Compound & Symmetry & System & Theory & Remark & Result \\
\hline
IrBaGe & P4/nmm, no. 129 & -3% biaxial strain in the (001) plane & GGA-PBEsol & - & mean atomic volume 27.1 Å³/atom \\
Ga$_{3}$InAs$_{4}$ & R3m, no. 160 & - & r²SCAN & - & ΔH$_{f}$ -0.42 eV atom⁻¹ \\
Pt$_{4}$Nb & I4/m, no. 87 & - & LDA & without LO-TO splitting & highest Γ-point phonon frequency 187 cm-1 \\
ZnCdSSe & Cm & - & BLYP+D3(BJ) & - & mean atomic volume 24.2 Å³/atom \\
Al$_{2}$CuBa & R-3m, no. 166 & - & HSE & doubtful: it includes the strain energy of another functional's geometry & ΔH$_{f}$ -0.22 eV atom⁻¹ \\
La$_{4}$SiSeS$_{2}$ & P2/m, no. 10 & on the lattice of Y4SiSeS2 & rSCAN & - & density of electronic states g(E) within roughly 0.2 eV on either side of the Fermi level 0.349 states/eV per atom \\
Al$_{2}$B$_{3}$N$_{5}$ & R3m, no. 160 & -1.5% biaxial strain in the (0001) plane & PET-MAD-S 1.6 (machine-learned potential) & - & E$_{strained}$ − E$_{unstrained}$ 7.577 meV per atom; average of the two in-plane principal stresses (tension taken as positive) -10.89 GPa \\
ScLiO2 & R-3m & - & revTPSS & doubtful: it includes the strain energy of another functional's geometry & ΔH$_{f}$ -2.86 eV atom⁻¹ \\
ZrHfGe$_{2}$ & Pm, no. 6 & - & HSE & - & computed band-gap energy 0.00 eV \\
Li$_{4}$Na$_{2}$PSb & Pmm2, no. 25 & - & GW (G₀W₀@r2SCAN) & - & computed band-gap energy 1.56 eV \\
In$_{2}$AuSrGe & I4mm, no. 107 & - & PET-MAD-S 1.6 (machine-learned potential) & - & mean atomic volume 24.6 Å³/atom \\
WZnRa$_{2}$O$_{6}$ & Fm-3m, no. 225 & - & HISS & - & conduction-band effective mass 1.28 m₀ \\
ZnBeTe$_{2}$ & I-42d, no. 122 & - & HSE & doubtful: it includes the strain energy of another functional's geometry & relative energy vs. the P-4m2 polymorph -14.49 meV per atom \\
AlAg$_{2}$AsS$_{4}$ & P1, no. 1 & +1.6% biaxial strain in the (001) plane & GGA-PBEsol & - & E$_{strained}$ − E$_{unstrained}$ 1.593 meV per atom; average of the two in-plane principal stresses (tension taken as positive) 0.744 GPa \\
Pt7Ni & Fm-3m & - & LDA & doubtful & net magnetic moment μ 0.19 μB per atom \\
Si7Ge5P16 & P1 & - & r²SCAN & - & mean nearest-neighbour (NN) distance of germanium for a coordination number of 4 2.335 Å \\
RuNO$_{2}$F$_{6}$ & Cmmm, no. 65 & at 6 GPa & LDA & - & net magnetic moment μ 0.30 μB per atom \\
Bi$_{2}$Ba$_{5}$OTe & P4/mmm, no. 123 & - & r²SCAN & - & m$_{h}$* (harmonic average over directions) 0.232 m₀ \\
Fr2AsOCl4F & I4mm & -2.4% uniaxial strain along [001], other dimensions held & PET-MAD-S 1.6 (machine-learned potential) & - & frequency of the lowest Γ-point optical mode (negative values denote imaginary frequencies) -66.05 cm-1 \\
HgAs$_{2}$ & Fmmm, no. 69 & - & r2SCAN+rVV10+SOC & - & mean atomic volume 24.0 Å³/atom \\
M'-type TaLuO$_{4}$ & - & +2.4% biaxial strain in the (100) plane, other dimensions held & PET-OMat-S (machine-learned potential) & - & E$_{strained}$ − E$_{unstrained}$ 13.47 meV per atom; average of the two in-plane principal stresses (tension taken as positive) 7.013 GPa \\
Fe7Pd & R-3m & - & PBEsol+SOC & - & computed band-gap energy 0.00 eV \\
Y$_{3}$B$_{2}$ & R-3m, no. 166 & - & r2SCAN+D3(BJ) & - & mean atomic volume 22.9 Å³/atom \\
Zn3Ga2Se6 & R3 & +2% uniaxial strain along [0001], other dimensions held & SG4 & - & E$_{strained}$ − E$_{unstrained}$ 2.623 meV per atom; stress along the uniaxial loading direction (positive for tension) 1.956 GPa \\
Ga$_{4}$CuAg & P4/mmm, no. 123 & - & rev-vdW-DF2 & - & mean atomic volume 18.4 Å³/atom \\
Sn$_{2}$CaSe$_{3}$ & Immm, no. 71 & +1.5% shear strain between [001] and [010] & r2SCAN+D3(BJ) & doubtful: the cell may not be fully relaxed & average electronic part of the relative permittivity 15.81 \\
YFr$_{3}$F$_{6}$ & I4/m, no. 87 & - & HSE & - & computed E$_{g}$ (direct) 7.578 eV \\
Al$_{4}$N$_{2}$PAs & P3m1, no. 156 & - & PET-OMat-S (machine-learned potential) & without LO-TO splitting & highest Γ-point phonon frequency 699 cm-1 \\
LiGeP & R3m, no. 160 & - & GGA-PBEsol & - & mean atomic volume 22.8 Å³/atom \\
MnAuPt$_{6}$ & Fm-3m, no. 225 & - & r²SCAN & not the ground state & net magnetic moment μ 0.69 μB per atom \\
ordered In0.5Ga0.25Al0.25N & #82 & - & GGA-PBEsol & - & m$_{h}$* (harmonic average over directions) 0.325 m₀ \\
Cd$_{2}$STe & R-3m, no. 166 & at 2 GPa & HSE & - & computed band-gap energy 0.00 eV \\